Calculated properties

1. Zr-Pt compound Zr3Pt [Pm-3n]: DFT (r2SCAN) interband ε2 (3 eV) 11, interband ε2 (5 eV) 9.8
2. PdTi4S8 (palladium titanium sulfide) [R-3m]: DFT (r2SCAN) interband ε2 (0.5 eV) 23, interband ε2 (0.75 eV) 18, interband ε2 (1 eV) 11, interband ε2 (1.25 eV) 11, interband ε2 (1.5 eV) 13, interband ε2 (2 eV) 9.0
3. Ba-Ni-In compound BaNi2In2 [C2/m]: DFT (r2SCAN) interband ε2 (0.5 eV) 64, interband ε2 (0.75 eV) 47, interband ε2 (1 eV) 31, interband ε2 (1.25 eV) 25, interband ε2 (1.5 eV) 18, interband ε2 (2 eV) 14
4. Pd3AuSn [C2/c]: DFT (r2SCAN) interband ε2 (0.5 eV) 50, interband ε2 (0.75 eV) 26, interband ε2 (1 eV) 18, interband ε2 (1.25 eV) 18, interband ε2 (1.5 eV) 16, interband ε2 (2 eV) 14
5. Sc-Pt-In compound ScPt2In [P4/mmm]: DFT (r2SCAN) interband ε2 (3 eV) 15, interband ε2 (5 eV) 9.4
6. Ti5Rh3 [Im-3m]: DFT (r2SCAN) interband ε2 (3 eV) 13, interband ε2 (5 eV) 12
7. ScFeRu2C (scandium iron ruthenium carbide) [P4/mmm]: DFT (r2SCAN) interband ε2 (0.5 eV) 39, interband ε2 (0.75 eV) 36, interband ε2 (1 eV) 26, interband ε2 (1.25 eV) 25, interband ε2 (1.5 eV) 22, interband ε2 (2 eV) 22
8. CaCo4Sn6 [I-42m]: DFT (r2SCAN) interband ε2 (3 eV) 20, interband ε2 (5 eV) 10
9. Sc-Pd compound ScPd5 [P-62m]: DFT (r2SCAN) interband ε2 (0.5 eV) 42, interband ε2 (0.75 eV) 34, interband ε2 (1 eV) 27, interband ε2 (1.25 eV) 30, interband ε2 (1.5 eV) 27, interband ε2 (2 eV) 25
10. Y3PdSi3 (yttrium palladium silicide) [C2/m]: DFT (r2SCAN) interband ε2 (3 eV) 12, interband ε2 (5 eV) 8.8
11. Cu2RhGa [F-43m]: DFT (r2SCAN) interband ε2 (3 eV) 8.4, interband ε2 (5 eV) 7.9
12. Ni-Zn compound NiZn2 [Cmcm]: DFT (r2SCAN) interband ε2 (0.5 eV) 66, interband ε2 (0.75 eV) 30, interband ε2 (1 eV) 25, interband ε2 (1.25 eV) 21, interband ε2 (1.5 eV) 18, interband ε2 (2 eV) 13
13. SrLa2Te3 (strontium lanthanum telluride) [P-3m1]: r2SCAN+rVV10 interband ε2 (0.5 eV) 6.2, interband ε2 (0.75 eV) 13, interband ε2 (1 eV) 18, interband ε2 (1.25 eV) 5.5, interband ε2 (1.5 eV) 2.9, interband ε2 (2 eV) 3.5
14. CaHf5N6 [C2/m]: DFT (r2SCAN) interband ε2 (0.5 eV) 70, interband ε2 (0.75 eV) 50, interband ε2 (1 eV) 17, interband ε2 (1.25 eV) 7.4, interband ε2 (1.5 eV) 3.9, interband ε2 (2 eV) 1.5
15. Fe-Al compound Fe4Al3 [I4/mmm]: DFT (r2SCAN) interband ε2 (3 eV) 15, interband ε2 (5 eV) 8.4
16. Ba2In6Ga3 [P-62m]: DFT (r2SCAN) interband ε2 (0.5 eV) 46, interband ε2 (0.75 eV) 54, interband ε2 (1 eV) 44, interband ε2 (1.25 eV) 36, interband ε2 (1.5 eV) 32, interband ε2 (2 eV) 32
17. Cr-Ni-Zn compound CrNi9Zn2 [P4/mmm]: DFT (r2SCAN) interband ε2 (3 eV) 12, interband ε2 (5 eV) 5.7
18. Zr2S3 (zirconium sulfide) [P-31c]: DFT (r2SCAN) interband ε2 (3 eV) 5.6, interband ε2 (5 eV) 6.2
19. Ta5Mn [C2/m]: DFT (r2SCAN) interband ε2 (3 eV) 19, interband ε2 (5 eV) 13
20. YGeS [I4/mmm]: DFT (r2SCAN) interband ε2 (0.5 eV) 4.0, interband ε2 (0.75 eV) 7.7, interband ε2 (1 eV) 3.6, interband ε2 (1.25 eV) 8.9, interband ε2 (1.5 eV) 15, interband ε2 (2 eV) 3.8
21. La7Ga3N2 (lanthanum gallium nitride) [Cmmm]: DFT (r2SCAN) interband ε2 (3 eV) 8.6, interband ε2 (5 eV) 7.5
22. Ti-Cr-Ir compound Ti6CrIr5 [Cmmm]: DFT (r2SCAN) interband ε2 (3 eV) 19, interband ε2 (5 eV) 14
23. Fe-Co compound FeCo5 [Cmmm]: DFT (r2SCAN) interband ε2 (3 eV) 16, interband ε2 (5 eV) 4.4
24. Sc2PdGa [Pmma]: DFT (r2SCAN) interband ε2 (3 eV) 11, interband ε2 (5 eV) 11